monoclinic Ba₂CaF₈ (Cm, no. 8) was studied in r2SCAN meta-GGA, where its principal component of the electric field gradient at the barium site equals 4.57 ×10²¹ V/m², its barium electric field gradient (EFG) asymmetry parameter equals 0.29, its size of the Ba NMR quadrupolar coupling C_Q equals 26.1 MHz, its highest ν_NQR(Ba) equals 13.2 MHz, its principal component of the electric field gradient at the calcium site equals 2.45 ×10²¹ V/m² and its calcium electric field gradient (EFG) asymmetry parameter equals 0.63. Within r2SCAN meta-GGA, tetragonal YPt₉Sb₂ (P4/mmm, no. 123) is found to have a formation energy of -0.45 eV atom⁻¹.